r2SCAN+SOC run on Au3SnBiSb (space group Cmcm) (remark: doubtful: it includes the strain energy of another functional's geometry) finished: formation energy = -0.01 eV/atom
r2SCAN+D4+SOC run on AuCuIn2Te4 (space group I-4, No. 82) finished: formation energy = -0.30 eV/atom
PET-MAD-S 1.6+D3(BJ) (machine-learned potential) run on BrI3Mg2 (space group Pm, No. 6), nanosheet, 1 monolayer finished: formation energy = -1.52 eV/atom
PET-OMAD-S+D3(BJ) (machine-learned potential) run on CI2Y2 (space group R-3m, No. 166) finished: formation energy = -1.29 eV/atom
SG4 run on Br6NaTa (space group C2/m, No. 12) (remark: doubtful: it includes the strain energy of another functional's geometry) finished: formation energy = -1.12 eV/atom
DFT-PBEsol run on WRuB4 (space group P-6m2) finished: formation energy = -0.34 eV/atom
DFT-r2SCAN run on AuCo2Cu3Sn6 (space group P312, No. 149) finished: formation energy = 0.03 eV/atom
DFT-HSE06 run on In4Rh3 (space group R-3m, No. 166) (remark: doubtful: it includes the strain energy of another functional's geometry) finished: formation energy = -0.60 eV/atom
DFT (LDA) run on Ga2Rh2Y (space group P4/nmm, No. 129) (remark: doubtful: it includes the strain energy of another functional's geometry) finished: formation energy = -0.78 eV/atom
DFT-PBEsol run on C5Hf3Ti2 (space group Immm, No. 71) finished: formation energy = -0.94 eV/atom
DFT-PBEsol run on CaYAuSn (space group F-43m) finished: formation energy = -0.78 eV/atom
DFT-PBEsol run on MoO3 (space group Cc, No. 9) finished: formation energy = -2.01 eV/atom; vs measured: MoO3 (Pnma): formation enthalpy -180 kcal/mol
BEEF-vdW run on BiCd2Sb3Sn2 (space group C2, No. 5) (remark: doubtful: it includes the strain energy of another functional's geometry) finished: formation energy = 0.01 eV/atom
DFT-PBEsol run on LaO3Ti (space group C2/m, No. 12) finished: formation energy = -3.27 eV/atom
DFT-PBEsol run on Co2Ga3Ni (space group P-3m1, No. 164) finished: formation energy = -0.34 eV/atom
r2SCAN+SOC run on Lu8C3N (space group R-3m) (remark: doubtful: it includes the strain energy of another functional's geometry) finished: formation energy = -0.74 eV/atom
MACE-MPA-0 (machine-learned potential) run on Co3Cu3Pt2 (space group C222, No. 21) finished: formation energy = 0.00 eV/atom
MS2 run on FeKS3 (space group R-3m, No. 166) (remark: doubtful: it includes the strain energy of another functional's geometry) finished: formation energy = -0.53 eV/atom
optB86b-vdW run on Li8Pb3 (space group C2/m, No. 12) (remark: doubtful: it includes the strain energy of another functional's geometry) finished: formation energy = -0.34 eV/atom
DFT-PBEsol run on Ag2Cu3F8 (space group C2/m, No. 12) finished: formation energy = -1.24 eV/atom
DFT (LDA) run on BiKO2 (space group C2/c, No. 15) (remark: doubtful: it includes the strain energy of another functional's geometry) finished: formation energy = -1.64 eV/atom
DFT-HSE06 run on Ni2SnYb (space group Pm-3m, No. 221) finished: formation energy = -0.15 eV/atom
DFT-HSE06 run on CdHgSSe (space group P3m1, No. 156) finished: formation energy = -0.52 eV/atom
HSE06+D3(BJ) run on TiSnSe4 (space group P2/c) finished: formation energy = -0.80 eV/atom